Calculated properties

With PET-MAD-S 1.6 (machine-learned potential), we obtain for Ag2MgGeSe4 (I-4) (remark: without LO-TO splitting) a highest zone-center phonon frequency of 283 cm⁻¹.
Calculations on SnCu2SiO6 (Pmm2) (with the lattice vectors of Cu2SnGeO6) with rVV10 yield a lowest optical phonon at the zone centre (negative if imaginary) of 29.81 cm⁻¹.
Calculations on Al4Cu4Mo3V (I4mm) (P = 4 GPa) with r2SCAN yield a volume of 14 Å³ per atom.
With BEEF-vdW, we obtain for Sn2Sc2Y2N (I4/mmm) a density of states within about 0.2 eV of the Fermi level of 0.906 states/eV per atom.
Calculations on TaMo2 (Cmcm) with r2SCAN yield a volume of 16 Å³ per atom.
Calculations on SnGeSi6 (R3m) with AM05 yield a formation energy of 0.1 eV per atom.
With PBEsol, we obtain for YMgCa2 (P4mm) a density of states within about 0.2 eV of the Fermi level of 1.424 states/eV per atom, a mean Fermi velocity of 1.876 10⁵ m/s, a shear modulus (Hill average) of 13.27 GPa, a Young's modulus (Hill average) of 33.92 GPa, an elastic constant C11 of 38.68 GPa and an elastic constant C12 of 15.86 GPa.
Calculations on GePbN2O (Cm) with PET-MAD-S 1.6+D3(BJ) (machine-learned potential) yield a volume of 17 Å³ per atom.